First-principles data

orthorhombic Pb$_2$CoGdSi (Fmm2, orthorhombic) | PBEsol | lattice constant a 6.469 Å | lattice constant b 6.478 Å | lattice constant c 10.32 Å | density 10.12 g/cm³ | mean distance to the nearest neighbour 2.521 Å | mean distance from Si to its nearest neighbour 2.109 Å